DFT results

When RbAuS2 (P4/mbm, #127) is calculated with DFT (r2SCAN) (remark: doubtful), the direction-averaged hole mass m_h (harmonic mean) is 1.002 m_0.

We ran DFT (r2SCAN) on Ca2HgSSe2 (Cmc2_1, #36) and found that its direction-averaged hole mass m_h (harmonic mean) is 0.973 m_0.